DFT results

FeNbTe$_{3}$ (P2$_{1}$/m), in the ferromagnetic phase | GGA-PBE | calculated band gap: 0.00 eV
Ga$_{3}$V$_{3}$N$_{8}$ (P$\bar{6}$), -1.5% uniaxial strain parallel to [0001] | AM05 | calculated band gap: 0.00 eV